r²SCAN+rVV10 predicts that C₁₄H₇F₄NO [P-1] has an oxygen electric field gradient (Vzz) of 17.0 ×10²¹ V/m², an asymmetry parameter of the electric field gradient at O of 0.64, an unsigned quadrupole coupling constant (QCC) of O of 10.5 MHz, an O NQR frequency ν_NQR (highest line) of 2.95 MHz, a nitrogen electric field gradient (Vzz) of -9.26 ×10²¹ V/m² and an asymmetry parameter of the electric field gradient at N of 0.14.

DFT (r2SCAN) gives Ba3Sr2Ca3 [Immm] a calculated density of 2.67 g/cc.